DFT results

fluorite CaF$_{2}$, Co-for-Ca substitution ($\mathrm{Co_{Ca}}$) by DD-RSH-CAM (remark: this charge state isn't settled) => distance from the Co atom to its nearest neighbour, F (charge -1) 2.37 Å, displacement of the Co atom from the lattice site (charge -1) 0.06 Å, distance from the Co atom to its nearest neighbour, F (charge -3) 2.57 Å, displacement of the Co atom from the lattice site (charge -3) 0.92 Å, distance from the Co atom to its nearest neighbour, F (charge -4) 2.37 Å, displacement of the Co atom from the lattice site (charge -4) 1.07 Å